Computed values

Crystal  Space group  Case  Theory  Remark  Energy relative to the ordered Cmmm structure [meV atom⁻¹]
orthorhombic Ba$_{3}$CaSe$_{2}$Te$_{2}$  Imm2  -  GGA-PBEsol  -  -25.59
Ga2SbAs  Imm2  -  DFT-LDA  doubtful: it includes the strain energy of another functional's geometry  15.04
monoclinic I$_{4}$Li$_{2}$Mg  P2/m  -  GGA-PBEsol  -  53.72
tetragonal ordered Hf$_{0.5}$Ti$_{0.5}$Pd$_{2}$  P4/mmm  -  RPA@r2SCAN  doubtful: it includes the strain energy of another functional's geometry  8.969
orthorhombic AlO$_{4}$W  Imm2  -  GGA-PBEsol  -  58.60
orthorhombic C$_{2}$NOZr$_{4}$  Imma  -  HSE  doubtful: it includes the strain energy of another functional's geometry  -19.54
orthorhombic ordered Ba$_{0.25}$Ca$_{0.75}$S  Cmmm  ordered Imma structure  RPA@r2SCAN  -  0.011
orthorhombic IrTe$_{3}$Y$_{4}$  Cmmm  ordered P2/m structure  OFR2  doubtful: it includes the strain energy of another functional's geometry  -0.022
cubic ordered ScTe$_{0.75}$Se$_{0.25}$  Pm-3m  50% unlike-species pairs, Imma ordering  MS-B86bl  doubtful: it includes the strain energy of another functional's geometry  47.43
Pb₄SSeTe₂  Imma, No. 74  Imma order with 46% unlike pairs  GFN1-xTB (tight binding)  -  -99.69
Hf2TiCrN4  Imma  Imma order with 62% unlike pairs  SOGGA11  doubtful: it includes the strain energy of another functional's geometry  -5.572
NiRuAl3  Cmcm  -  OFR2  doubtful: it includes the strain energy of another functional's geometry  19.43
orthorhombic Co$_{6}$FeMn  Pmmm  -  MEAM (force field)  -  0.629
orthorhombic AsP$_{2}$SbY$_{4}$  Imma  46% unlike-species pairs, Imma ordering  GGA-PBEsol  -  -23.80
orthorhombic ordered Mg$_{0.25}$Cd$_{0.75}$O  Cmmm  ordered Imma structure  LDA (VWN)  doubtful: it includes the strain energy of another functional's geometry  -0.003
orthorhombic Bi$_{2}$CaO$_{8}$Sn  Immm  -  r²SCAN  -  53.56